Within r2SCAN+rVV10, BaSn5Te7 (space group No. 63) is found to have a mean Bader basin volume V_Bader of Ba of 29.0 Å^3, a mean Bader basin volume V_Bader of Sn of 24.7 Å^3 and a mean Bader basin volume V_Bader of Te of 39.9 Å^3. CuAuSe3S (space group No. 11) was studied in r2SCAN meta-GGA, where its mean Bader basin volume V_Bader of Cu equals 14.3 Å^3, its mean Bader basin volume V_Bader of Au equals 22.2 Å^3, its mean Bader basin volume V_Bader of Se equals 24.2 Å^3 and its mean Bader basin volume V_Bader of S equals 22.4 Å^3. Within r2SCAN meta-GGA, VRh5Pt6 (space group No. 71) is found to have a mean Bader basin volume V_Bader of V of 8.8 Å^3, a mean Bader basin volume V_Bader of Rh of 13.7 Å^3 and a mean Bader basin volume V_Bader of Pt of 15.9 Å^3. ScFeB4 (space group No. 55) was studied in r2SCAN meta-GGA, where its mean Bader basin volume V_Bader of Sc equals 9.1 Å^3, its mean Bader basin volume V_Bader of Fe equals 9.3 Å^3 and its mean Bader basin volume V_Bader of B equals 8.2 Å^3. LiPbCeSe3 (space group P21/m) was studied in r2SCAN+rVV10, where its mean Bader basin volume V_Bader of Li equals 3.5 Å^3, its mean Bader basin volume V_Bader of Pb equals 25.7 Å^3, its mean Bader basin volume V_Bader of Ce equals 21.7 Å^3 and its mean Bader basin volume V_Bader of Se equals 35.6 Å^3. Within r2SCAN+rVV10, Li2ThSnBr8 (space group No. 2) is found to have a mean Bader basin volume V_Bader of Li of 3.9 Å^3, a mean Bader basin volume V_Bader of Th of 21.4 Å^3, a mean Bader basin volume V_Bader of Sn of 23.6 Å^3 and a mean Bader basin volume V_Bader of Br of 41.1 Å^3. Y3IrPd2Sn3 (space group No. 189) was studied in r2SCAN meta-GGA, where its mean Bader basin volume V_Bader of Y equals 15.6 Å^3, its mean Bader basin volume V_Bader of Ir equals 24.1 Å^3, its mean Bader basin volume V_Bader of Pd equals 26.1 Å^3 and its mean Bader basin volume V_Bader of Sn equals 23.6 Å^3. YbCoGe2 (space group No. 63) was studied in r2SCAN meta-GGA, where its mean Bader basin volume V_Bader of Yb equals 15.9 Å^3, its mean Bader basin volume V_Bader of Co equals 14.3 Å^3 and its mean Bader basin volume V_Bader of Ge equals 19.9 Å^3. CaGaAl2 (space group No. 62) was studied in r2SCAN meta-GGA, where its mean Bader basin volume V_Bader of Ca equals 15.1 Å^3, its mean Bader basin volume V_Bader of Ga equals 34.7 Å^3 and its mean Bader basin volume V_Bader of Al equals 18.7 Å^3. NiPt4Cu (space group No. 123) was studied in r2SCAN meta-GGA, where its mean Bader basin volume V_Bader of Ni equals 9.6 Å^3, its mean Bader basin volume V_Bader of Pt equals 16.0 Å^3 and its mean Bader basin volume V_Bader of Cu equals 10.1 Å^3. Within r2SCAN meta-GGA, Mg2(BO3)F (space group No. 62) is found to have a mean Bader basin volume V_Bader of Mg of 4.6 Å^3, a mean Bader basin volume V_Bader of B of 1.5 Å^3, a mean Bader basin volume V_Bader of O of 14.7 Å^3 and a mean Bader basin volume V_Bader of F of 12.9 Å^3. Within r2SCAN meta-GGA, ordered Sn0.25Ge0.75 (space group No. 115) is found to have a mean Bader basin volume V_Bader of Sn of 28.2 Å^3 and a mean Bader basin volume V_Bader of Ge of 25.0 Å^3. Within r2SCAN meta-GGA, Sc2FeIr5B2 (space group No. 127) is found to have a mean Bader basin volume V_Bader of Sc of 9.3 Å^3, a mean Bader basin volume V_Bader of Fe of 9.9 Å^3, a mean Bader basin volume V_Bader of Ir of 18.2 Å^3 and a mean Bader basin volume V_Bader of B of 6.5 Å^3. W2Fe5SiB2 (space group No. 127) was studied in r2SCAN meta-GGA, where its mean Bader basin volume V_Bader of W equals 13.3 Å^3, its mean Bader basin volume V_Bader of Fe equals 10.0 Å^3, its mean Bader basin volume V_Bader of Si equals 10.9 Å^3 and its mean Bader basin volume V_Bader of B equals 7.5 Å^3. HfTaCu (space group No. 129) was studied in r2SCAN meta-GGA, where its mean Bader basin volume V_Bader of Hf equals 15.4 Å^3, its mean Bader basin volume V_Bader of Ta equals 19.9 Å^3 and its mean Bader basin volume V_Bader of Cu equals 16.1 Å^3. Within r2SCAN meta-GGA, LuPO4 (lutetium phosphate) (space group No. 88) is found to have a mean Bader basin volume V_Bader of Lu of 11.4 Å^3, a mean Bader basin volume V_Bader of P of 2.6 Å^3 and a mean Bader basin volume V_Bader of O of 12.1 Å^3.